r2SCAN run on BaSr₂O₃ in P-3m1 finished: ΔE_f = -2.9 eV atom⁻¹
r2SCAN run on Zr36O in P-3m1, no spin finished: ΔE_f = -0.2 eV atom⁻¹
r2SCAN run on YMgCu₁₀ in R3m finished: ΔE_f = -0.1 eV atom⁻¹
r2SCAN run on ZnTiN2 in I-42d finished: ΔE_f = -1.1 eV atom⁻¹
r2SCAN run on In₄SbTe₃ in I4/mmm finished: ΔE_f = -0.3 eV atom⁻¹
HSEsol run on Lu₈CoGe₃O₂₀ in P1 finished: ΔE_f = -3.0 eV atom⁻¹
r2SCAN+rVV10 run on Mg₂InSbN₄ in Pc finished: ΔE_f = -0.5 eV atom⁻¹
r2SCAN+rVV10 run on NaLa₁₆Cu₁₅Sb₃₂ in I-42m finished: ΔE_f = -0.8 eV atom⁻¹